Relaxed structures from a DFT study of an N vacancy near the interface of SiO2 on the polar faces of Al0.25Ga0.75N

They can include metastable forms and reference structures, such as a clean host or a free molecule. Learned potentials proposed many of the starting structures, and made any amorphous part.

A periodic cell (Al40Ga118H12N149O146Si66, charge +1), relaxed in HSE06:
531
Lattice="11.0371 11.4701 0 -11.9201 11.4701 0 0.8757 -0.6175 24.9292" pbc="T T T"
N -9.175 8.836 0.447
N -2.988 7.185 0.488
N 2.28 8.847 0.474
N -3.45 18.662 0.495
N 4.6 11.002 0.627
N -6.86 11.069 0.594
N -2.084 4.154 0.676
N 3.304 5.76 0.705
N 0.149 6.452 0.702
N -6.056 7.927 0.689
O 5.415 7.94 0.717
N -2.524 15.65 0.696
N 5.798 16.346 0.732
N -5.687 16.386 0.747
N 2.855 17.179 0.723
N -0.274 17.916 0.711
N 1.035 3.407 0.841
N -0.74 9.573 0.843
N -3.703 10.331 0.849
N -1.166 21.04 0.842
N -1.103 1.139 0.922
N 7.795 10.33 0.854
N -10.038 11.891 0.872
N 1.423 11.887 0.871
N -1.562 12.623 0.929
N -4.703 13.391 0.871
N 6.771 13.353 0.855
N -7.79 14.179 0.948
N 3.689 14.155 0.946
N 0.589 14.868 0.856
Ga -3.458 5.407 1.24
Ga -1.199 7.72 1.236
Ga -7.379 9.3 1.216
Ga -1.599 19.186 1.24
Ga -0.337 4.701 1.333
Ga 1.893 7.035 1.282
Ga -4.264 8.517 1.308
Ga 3.977 9.359 1.322
Al -10.419 10.069 1.281
Al 1.019 10.08 1.298
Ga 6.327 11.548 1.344
Ga -8.176 12.326 1.318
Ga 3.288 12.317 1.31
Ga -0.763 16.174 1.35
Ga -3.895 16.882 1.274
Ga 1.492 18.501 1.27
Ga 2.786 3.99 1.411
Al 5.009 6.153 1.384
Ga 7.351 8.545 1.371
Al -2.005 10.871 1.436
Al 9.502 10.872 1.444
Ga -5.133 11.564 1.353
Ga -2.916 13.878 1.414
Ga 8.559 13.86 1.394
Ga 2.347 15.439 1.432
Al 4.583 17.633 1.37
Al 0.595 1.665 1.456
Al 0.139 13.133 1.461
Ga -6.018 14.648 1.502
Ga 5.463 14.633 1.498
N -3.447 5.453 3.231
N -1.21 7.727 3.211
N -7.373 9.232 3.216
N 4.096 9.213 3.25
N 1.097 9.987 3.207
N -3.889 16.93 3.248
N -1.65 19.197 3.211
N 0.66 21.458 3.196
N 0.626 1.653 3.316
N 2.807 4.013 3.344
N -0.315 4.695 3.276
N 5.006 6.237 3.263
N 1.962 7.018 3.257
N -4.322 8.491 3.254
N 7.154 8.488 3.264
N -2.039 10.804 3.307
N 9.443 10.799 3.31
N -5.149 11.569 3.3
N 6.326 11.557 3.296
N -8.194 12.335 3.285
N 3.28 12.323 3.284
N 0.18 13.12 3.322
N 8.526 13.876 3.336
N -0.753 16.168 3.29
N 4.565 17.689 3.271
N 1.531 18.487 3.254
N -2.951 13.886 3.353
N -6.014 14.689 3.409
N 5.464 14.674 3.407
N 2.365 15.469 3.362
Ga 1.028 3.447 3.939
Ga -2.094 4.213 3.917
Al 3.253 5.758 3.91
Ga 0.149 6.483 3.878
Ga -2.973 7.225 3.891
Al -6.057 7.99 3.861
Al 5.422 7.989 3.89
Al 2.359 8.756 3.908
Ga -0.709 9.507 3.866
Ga -3.824 10.28 3.914
Ga 7.661 10.296 3.93
Ga -6.907 11.025 3.917
Ga 4.572 11.036 3.933
Ga -9.97 11.805 3.873
Ga 1.502 11.806 3.882
Ga -1.601 12.601 3.931
Ga 9.882 12.606 3.926
Ga -7.803 14.134 3.943
Ga 3.678 14.128 3.948
Ga 0.588 14.911 3.95
Ga -2.527 15.684 3.933
Al 5.877 16.448 3.916
Al -5.601 16.451 3.927
Al 2.823 17.222 3.908
Ga -0.272 17.956 3.879
Ga -3.397 18.689 3.913
Al 1.945 20.233 3.881
Ga -1.134 20.978 3.865
Ga 6.765 13.347 3.965
Ga -4.715 13.35 3.97
N 3.233 5.764 5.806
N 0.182 6.456 5.846
N -2.958 7.249 5.842
N -6.065 8.029 5.772
N 5.416 8.031 5.784
N 2.399 8.742 5.818
N -0.707 9.517 5.809
N -9.983 11.815 5.815
N 1.494 11.814 5.823
N 5.882 16.445 5.81
N -5.598 16.452 5.814
N 2.791 17.229 5.808
N -0.256 17.927 5.847
N 1.962 20.213 5.805
N -1.145 20.987 5.807
N 0.995 3.451 5.867
N -2.04 4.217 5.862
N -3.858 10.313 5.869
N 7.622 10.313 5.874
N -6.882 11.012 5.879
N 4.595 11.01 5.886
N -1.604 12.587 5.862
N 9.877 12.588 5.856
N -4.732 13.316 5.901
N 6.748 13.311 5.897
N -7.809 14.127 5.878
N 3.671 14.121 5.883
N 0.552 14.918 5.877
N -2.481 15.691 5.873
N -3.397 18.723 5.851
Al -0.299 4.699 6.447
Al 1.923 6.983 6.425
Al -7.335 9.257 6.446
Ga -2.052 10.785 6.447
Ga 9.435 10.787 6.447
Al 1.489 18.456 6.42
Ga 0.617 1.628 6.465
Ga 2.779 3.963 6.452
Ga -3.402 5.467 6.512
Ga 5.008 6.25 6.509
Ga -1.181 7.747 6.459
Ga -4.307 8.511 6.493
Ga 7.176 8.513 6.505
Al 4.139 9.258 6.457
Ga 1.048 10.038 6.46
Al -5.157 11.561 6.481
Al 6.322 11.563 6.487
Ga -8.222 12.316 6.473
Ga 3.252 12.317 6.483
Ga 0.172 13.097 6.473
Ga -2.941 13.871 6.457
Ga 8.538 13.872 6.453
Ga -6.027 14.662 6.487
Ga 5.453 14.661 6.486
Ga 2.339 15.433 6.456
Al -0.736 16.171 6.454
Ga -3.842 16.937 6.521
Ga 4.57 17.721 6.498
Ga -1.613 19.219 6.462
Ga 0.617 21.507 6.451
N -0.297 4.669 8.329
N 1.929 6.963 8.323
N -0.736 16.14 8.335
N 1.49 18.434 8.32
N 0.65 1.58 8.405
N 2.811 3.923 8.383
N -1.203 7.773 8.402
N -7.299 9.233 8.359
N 4.177 9.234 8.364
N -10.411 10.096 8.413
N 1.065 10.096 8.42
N -2.041 10.769 8.38
N 9.439 10.77 8.377
N -5.161 11.58 8.375
N 6.317 11.58 8.378
N -8.247 12.358 8.425
N 3.23 12.357 8.433
N 0.207 13.05 8.413
N -2.944 13.857 8.372
N 8.535 13.856 8.369
N -6.055 14.702 8.437
N 5.423 14.7 8.438
N 2.37 15.392 8.388
N -1.642 19.244 8.403
N -3.444 5.445 8.462
N 5.06 6.249 8.494
N -4.346 8.484 8.456
N 7.134 8.484 8.461
N -3.886 16.916 8.466
N 4.62 17.718 8.49
Ga 0.115 6.464 8.935
Ga 2.38 8.762 8.915
Al -7.804 14.149 8.935
Al 3.675 14.15 8.942
Ga -0.321 17.935 8.936
Ga 1.942 20.233 8.91
Ga 1.031 3.393 9.027
Ga -2.064 4.167 9.011
Ga 3.275 5.686 9.03
Ga -3.822 10.284 8.998
Ga 7.66 10.287 8.998
Ga -6.918 11.042 9.021
Ga 4.56 11.044 9.026
Al -9.963 11.842 9.037
Al 1.513 11.842 9.045
Ga -1.612 12.573 8.97
Ga 9.869 12.575 8.965
Ga -4.713 13.381 9.019
Ga 6.766 13.383 9.02
Ga 0.592 14.863 9.034
Ga -2.503 15.637 9.015
Ga 2.837 17.157 9.029
Ga -2.967 7.241 9.101
Al -6.056 8.008 9.149
Ga -0.705 9.539 9.075
Al -5.6 16.423 9.136
Al 5.878 16.423 9.134
Ga -3.404 18.711 9.103
Ga -1.142 21.011 9.071
Al 5.422 8.01 9.152
N 2.359 8.688 10.849
N -7.833 14.196 10.77
N 3.646 14.195 10.778
N 1.919 20.16 10.844
N -2.045 4.105 10.92
N 0.155 6.487 10.856
N -3.784 10.292 10.913
N 7.697 10.292 10.911
N -1.621 12.586 10.87
N 9.86 12.587 10.865
N -2.485 15.575 10.923
N -0.284 17.958 10.856
N 0.993 3.311 10.969
N 3.203 5.724 11.009
N -2.944 7.242 11.039
N -6.948 11.021 11.008
N 4.531 11.023 11.011
N -9.927 11.857 10.987
N 1.55 11.857 10.994
N -4.666 13.384 10.966
N 6.813 13.385 10.967
N 0.552 14.779 10.977
N 2.763 17.194 11.012
N -3.383 18.71 11.04
N -6.135 8.076 11.141
N 5.344 8.08 11.138
N -0.653 9.579 11.071
N -5.605 16.401 11.094
N 5.873 16.4 11.095
N -1.093 21.05 11.065
Al 1.874 6.953 11.172
Al 1.436 18.425 11.171
Al 0.55 1.542 11.541
Ga -0.282 4.671 11.514
Ga -2.047 10.832 11.539
Ga 9.435 10.833 11.535
Ga -5.127 11.581 11.514
Ga 6.354 11.583 11.512
Ga -8.117 12.469 11.487
Ga 3.359 12.469 11.492
Al 0.106 13.01 11.549
Al -2.897 13.839 11.545
Al 8.583 13.839 11.541
Ga -0.722 16.143 11.516
Ga 2.748 3.891 11.64
Ga -10.304 10.05 11.551
Ga 1.174 10.05 11.561
Ga -6.1 14.55 11.572
Ga 5.379 14.551 11.58
Ga 2.306 15.363 11.65
Ga -3.317 5.406 11.659
Ga -1.148 7.737 11.733
Ga -4.26 8.542 11.679
Ga 7.221 8.541 11.672
Al -7.536 9.332 11.656
Al 3.942 9.335 11.655
Ga -3.757 16.875 11.661
Ga -1.586 19.208 11.732
Ga 4.973 6.217 11.794
Ga 4.532 17.683 11.803
O -6.848 13.457 13.024
O 4.632 13.462 13.038
O -8.776 9.704 13.113
O 2.693 9.724 13.109
O 0.244 0.954 13.157
H 2.8 3.778 13.163
O -0.096 5.139 13.249
O -0.206 12.413 13.161
O -2.6 13.605 13.235
O 8.879 13.604 13.23
H 2.361 15.254 13.174
O -0.535 16.617 13.25
H -0.937 7.847 13.252
O -4.985 11.397 13.283
O 6.506 11.395 13.279
H -1.375 19.323 13.25
O -2.781 5.251 13.372
O -3.948 8.92 13.444
O 7.546 8.916 13.434
O -3.22 16.713 13.374
O 4.978 6.051 13.62
O 4.534 17.495 13.63
O -2.397 11.043 13.713
O 9.097 11.041 13.695
Si -1.619 12.552 13.942
Si 9.866 12.554 13.934
Si -3.979 10.41 14.03
Si 7.518 10.407 14.015
Si -1.394 5.229 14.184
Si -1.832 16.7 14.185
O 3.265 7.684 14.646
Si -6.717 13.732 14.637
Si -8.462 9.248 14.693
Si 3.019 9.267 14.685
Si 4.77 13.729 14.652
O 2.842 19.139 14.654
O -5.542 14.871 14.777
O 5.947 14.866 14.791
O -7.083 10.023 14.938
O 4.417 10.019 14.905
Si 4.137 6.347 14.96
Si 3.71 17.803 14.981
O -8.189 14.172 15.141
O -1.311 3.991 15.215
O 3 5.212 15.226
O -1.381 6.537 15.173
O 3.302 14.166 15.175
O -1.738 15.467 15.219
O -1.831 18.012 15.171
O 2.578 16.672 15.28
O -0.844 1.448 15.47
O 6.955 10.473 15.539
O -1.283 12.923 15.476
O -4.55 10.477 15.553
O -6.315 12.473 15.55
O 5.176 12.461 15.555
O 1.16 3.219 15.676
O 0.729 14.686 15.706
Si 2.689 3.736 15.811
O -9.59 9.508 15.825
O 1.911 9.551 15.829
Si 5.405 10.894 15.834
O -3.716 5.571 15.904
Si -6.096 10.908 15.858
Si 2.261 15.194 15.859
O -4.169 17.041 15.894
Si -0.404 2.938 15.999
Si -0.84 14.41 16.009
Si -4.798 15.528 16.067
Si 6.691 15.528 16.079
O -6.414 6.557 16.344
Si -2.52 6.649 16.294
O 5.044 6.557 16.329
Si -2.975 18.118 16.287
O -2.818 8.247 16.536
O 8.636 8.242 16.535
O -0.533 9.636 16.66
O -3.777 14.469 16.733
O 7.709 14.467 16.746
O -0.989 21.074 16.666
Si 0.995 9.39 17.173
O -5.987 15.722 17.152
O 5.5 15.721 17.164
Si 0.54 20.811 17.173
O 4.956 10.512 17.331
O 2.971 3.785 17.379
Si -1.982 9.374 17.361
Si 9.479 9.362 17.362
O -6.564 10.571 17.359
O 2.527 15.225 17.434
O -0.843 3.033 17.567
O -2.847 10.722 17.638
O 8.624 10.717 17.642
O -1.295 14.507 17.572
Si 5.59 5.748 17.659
O -2 6.158 17.747
Si 5.162 17.216 17.677
O -2.455 17.625 17.741
O 1.118 7.941 17.938
O 0.657 19.355 17.93
Si -2.394 2.95 18.077
Si -2.849 14.419 18.07
O -10.033 10.488 18.242
O 1.456 10.537 18.244
O -4.544 6.257 18.505
O 6.917 6.263 18.492
Si 3.132 4.598 18.739
O 4.391 5.622 18.724
O 3.962 17.083 18.74
Si 2.723 16.037 18.794
Si -3.033 5.759 18.929
O -1.57 8.907 18.86
Si -6.525 10.997 18.915
Si 4.959 10.979 18.872
O -3.046 13.043 18.868
O 8.446 13.041 18.873
Si -3.494 17.227 18.916
O -2.043 20.358 18.864
O 1.835 5.532 18.981
Si -3.429 11.489 18.964
Si 8.044 11.493 18.963
O 4.056 12.317 19.027
O -2.874 4.148 19.073
O -7.401 12.35 19.13
O -3.338 15.617 19.064
O 1.417 16.964 19.056
O -4.997 11.358 19.194
O 6.473 11.375 19.194
Si 1.407 7.057 19.291
Si 0.958 18.496 19.301
O 3.392 3.414 19.793
O -7.021 9.716 19.8
O 4.473 9.708 19.785
Si -10.222 11.07 19.755
Si 1.275 11.086 19.77
O 3.046 14.853 19.845
O 2.115 1.149 19.942
O 1.723 12.621 19.999
O 2.171 19.262 20.041
O 2.64 7.777 20.053
Si -8.33 13.31 20.064
Si 3.226 13.263 20.067
Si -1.493 9.84 20.19
Si 9.963 9.829 20.187
O 11.206 10.846 20.185
O -0.255 10.866 20.197
O -2.548 6.482 20.287
O 0.123 6.888 20.287
O -2.783 10.787 20.274
O 8.674 10.778 20.277
O -3.02 17.948 20.281
O -0.343 18.342 20.285
Si -8.201 9.092 20.724
Si 3.297 9.091 20.718
O -9.324 10.249 20.816
O 2.163 10.229 20.814
Si -1.743 18.588 21.046
Si -1.276 7.123 21.055
O -1.412 8.715 21.327
O -1.888 20.177 21.33
O 4.062 13.179 21.442
O -7.6 13.367 21.503
O -6.105 11.25 22.104
O 5.32 10.975 22.233
O -7.831 8.661 22.256
O 3.697 8.661 22.26
O -1.366 6.47 22.572
Si 4.882 12.467 22.624
Si -6.682 12.652 22.593
O -1.861 17.951 22.567
O 5.393 4.348 23.177
O -5.337 8.639 23.184
O 0.014 4.279 23.295
O 2.795 4.816 23.317
O 1.562 7.342 23.256
O 6.059 13.32 23.341
O 4.906 15.587 23.263
O -0.453 15.794 23.292
O 2.327 16.168 23.348
O 1.117 18.791 23.259
O -1.264 1.915 23.376
O -2.702 4.076 23.369
O -4.059 6.268 23.396
O 7.314 6.367 23.436
O -1.746 13.444 23.393
O -5.524 13.485 23.372
O -3.146 15.693 23.431
O 1.558 0.876 23.507
Ga 5.984 9.935 23.542
Ga -5.463 10.378 23.534
O 1.097 12.36 23.519
O 4.272 18.042 23.53
O 4.7 6.76 23.608
O 8.645 8.326 23.577
O -2.735 8.352 23.57
Si 2.706 8.399 23.556
O -1.152 10.387 23.632
O 10.293 10.367 23.608
O 7.631 10.752 23.581
O -3.724 10.925 23.593
Si 2.262 19.855 23.56
Ga 1.188 5.594 23.674
Si -2.514 6.768 23.677
O -9.468 9.867 23.689
O 2.028 9.879 23.666
O -7.785 12.128 23.74
O 3.687 12.132 23.746
Ga 6.585 15.112 23.703
Ga -4.917 15.236 23.72
Ga 0.778 17.047 23.684
Si -3.002 18.201 23.679
Si -1.267 3.461 23.787
Si 4.236 5.183 23.833
Si -5.315 7.229 23.842
Si 6.143 7.466 23.828
Si -1.721 14.986 23.812
Ga -0.185 0.595 23.873
Ga -0.66 12.105 23.876
Si 3.783 16.52 23.851
Si 8.848 9.849 24.009
Si -2.616 9.876 24.01
Si -9.193 11.418 24.044
Si 2.274 11.431 24.04
H 1.929 2.758 24.747
H 0.085 9.055 24.753
H -3.857 12.738 24.777
H 7.574 12.71 24.761
H 1.495 14.231 24.762
H -0.335 20.513 24.752
H -6.811 13.585 24.866
H 4.633 13.577 24.861
